DFT results

## α-quartz SiO2 (P3221), P on O's site, net spin 1 μB at charge +2 and 2 μB at charge +1, in a metastable form at charge +2
HISS results
remark: it has rearranged away from the named sites; the spin is unsure; such values missed their lab check
vertical emission energy for radiative capture of an electron by the defect in charge state +2: 3.65 eV
vertical optical ionization energy, hole to the valence band, initial charge state +2: 5.33 eV

## reaction Mo(N(CH3)2)4* → Mo(N(CH3)2)3* + N(CH3)2* on Si-terminated tetragonal MoSi2(112) precovered with 15.7 Si per nm², 1.65 nm² surface supercell
r²SCAN+rVV10//rev-vdW-DF2 results
remark: this method puts whole depositions too far uphill; the surface itself rearranges; the layer rearranges into a lower form than its reference; an adsorbed state may be short-lived; the search may have missed a lower arrangement of the layer; the layer is metastable
ΔE of reaction with adsorbates at infinite separation: -1.38 eV

## amorphous Al2O3 with 7.2 OH per 100 Å² of surface, chlorotrimethylsilane adsorbed, 1.11 nm² surface unit cell
optB88-vdW//r²SCAN+rVV10 results
remark: not checked against measurements; one patch of a glass that a learned potential made; the slab has a lower form
E_ads of the molecule (negative = bound): -0.85 eV

## rhombohedral yttrium oxide fluoride (R-3m, no. 166), substitutional P impurity at the O site, under the most favourable growth conditions for the dopant, Δμ_P = -0.05 eV and Δμ_O = -4.14 eV relative to the elemental phases
r²SCAN with HSE06 band edges results
remark: not checked against measurements
formation energy E_f of the defect with charge +2 for a Fermi level at the top of the valence band: -1.26 eV
formation energy E_f of the defect with charge +1 for a Fermi level at the top of the valence band: 1.48 eV
formation energy E_f of the defect with charge 0 for a Fermi level at the top of the valence band: 4.84 eV
formation energy E_f of the defect with charge -1 for a Fermi level at the top of the valence band: 8.12 eV
defect formation energy at mid-gap: 4.80 eV

## InGaZnO4 in the amorphous phase, O atom (bonded to 1 In, 1 Ga and 1 Zn; 3.49 Å from the defect) at an O vacancy holding one H (charge +1; as H on metal; the missing O was bonded to 1 Ga and 2 Zn; nearest metals Zn at 1.8 Å, Zn at 2.6 Å, Ga at 3.5 Å, Zn at 3.6 Å and Zn at 3.6 Å)
HSE06 on r²SCAN geometries results
remark: such values missed their lab check; a learned potential made the glass; includes a lasting rearrangement of the glass
¹⁷O C_Q: 5.28 MHz

## gas-phase dissociation MgCl(OMe) → Mg(OMe) + Cl
ωB97M-V//ωB97X-D3(BJ) results
remark: not checked against measurements
dissociation energy at 0 K: 4.87 eV

## fluorinated β-Ga2O3(010), with 2.9 terminal F and 8.7 bridging F per nm², etch step *GaF3 + HCl(g) → *GaF3-Cl + H (on 1 O) (HCl splitting its H-Cl bond), 1.37 nm² supercell
r²SCAN+rVV10 results
remark: the surface is metastable, as it has a lower form
Ga-Cl distance at the transition state (a bond that the reaction forms): 2.85 Å
chlorine–hydrogen separation in the transition state for the bond that breaks: 1.54 angstrom
lower bound on the imaginary frequency of the transition state: 291 1/cm

## bare Pnma-NiSi(010) (shortest cell edge along b), surface Si atom (bonded to 4 Ni, and to N of the adsorbate; 0.1 Å above the adsorbate-free surface's top heavy atom) beside adsorbed atomic N, coverage = 0.89/nm2
r²SCAN ΔSCF on r²SCAN+rVV10 geometries results
remark: its lab check passed, but had no case like this; the thin slab distorts; the surface is metastable, as it has a lower form
binding energy of the Si 2p3/2 photoemission line (zero at the Fermi level, calibrated using one measured line): 99.66 eV
binding energy offset of the silicon 2p3/2 photoemission peak from the substrate's own peak: 0.10 eV
Si 2p3/2 core-level shift excluding final-state screening, relative to the same line of the substrate: 0.10 eV
Si 2p3/2 XPS shift due to final-state effects, measured from the substrate's own peak: 0.00 eV

## dimer-reconstructed Si(100)-(2×1) surface with each dimer atom capped by one F, etch step (*Ge)2SiF2 + F2(g) → (*Ge)SiF3 + *GeF (F2 breaking the Si-Ge back bond; once the site has reacted with 1 F2; Ge in place of three of the site's Si neighbours), surface unit cell of 1.18 nm²
ωB97M-V//r²SCAN+rVV10 results
remark: not checked against measurements
energy of reaction at the most stable site found, referenced to the separated reactants: -7.28 eV

## step in which adsorbed Rh(C2H5)Cl2 and adsorbed H react to give adsorbed RhCl2 and adsorbed C2H6 on Al/Rh-terminated RhAl(110)
harmonic transition-state theory on rev-vdW-DF2 results
remark: this method missed its lab check on barriers
log10 k_fwd (s⁻¹ per site, unit coverages) at 200 °C: 4.8
log10 k_fwd (s⁻¹ per site, unit coverages) at 300 °C: 6.4
log10 k_fwd (s⁻¹ per site, unit coverages) at 400 °C: 7.5
log10 k_b (s⁻¹ per site, unit coverages) at 300 °C: 2.5

## Ti at the Σ3 (111)[1-10] symmetric tilt grain boundary in fcc Al, one solute atom per 0.83 nm²
DFT (r2SCAN) results
remark: not checked against measurements; may depend on the cell's size
solute segregation energy at the fracture surface, lowest-energy site of both surfaces, relative to a substitutional site in bulk Al (negative means attraction to the surface): 0.10 eV

## Ge(100)-(2×1), with one OH and one H on each dimer, and every OH on the same side of the row, band of the symmetric C-H stretch of CH2 bonded to C and N (2 modes per cell) at the reacting site after the step O-H* + Hf(NEtMe)4 → O-Hf(NEtMe)3* + HNEtMe, 1.3 nm² cell
rev-vdW-DF2 results
remark: the product may have lower forms
average length of the bonds undergoing the stretching vibration: 1.113 angstrom

## Σ13 (320)[001] symmetric tilt grain boundary in bcc Mo
LAK + Landauer transport results
remark: the same calculation in r2SCAN missed its lab check
RA product: 0.724 fΩ m²
⟨R⟩, average electron reflection probability: 45.4 %
Landauer conductance divided by cross-sectional area: 0.6269 ×10¹⁵ S/m²

## amorphous InGaZnO_x (In/Ga/Zn molar ratio 2/1/1), O atom (bonded to 2 In and 1 Zn; 2.55 Å from the defect) at an O vacancy (charge 0; the missing O was bonded to 3 In and 1 Zn; nearest metals Zn at 1.7 Å, In at 2.1 Å, In at 2.1 Å, In at 2.6 Å and In at 3.5 Å)
LAK on r²SCAN geometries results
remark: such values missed their lab check; a learned potential made the glass
¹⁷O C_Q: 4.54 MHz

## the gas-phase reaction InH2(OiPr) → InH3 + Me2CO
PBE0-D3(BJ) results
remark: not checked against measurements
ΔH‡ (298 K), one step: 89.8 kJ/mol
entropy change from reactants to transition state at 298 K and 1 bar, one step: -13 J/(mol K)

## fluorinated wurtzite ZnO(10-10), with 11.9 F per nm², band of the symmetric Zn-F stretch of F bonded to two Zn (mixed with the skeletal bend at Zn bonded to two F and two O; 4 modes per cell), 1.3 nm² supercell
r²SCAN+rVV10 results
remark: such values missed their lab check in r2SCAN+rVV10
lower end of the band's harmonic frequency range: 407 1/cm
max. harmonic freq. in the band: 439 1/cm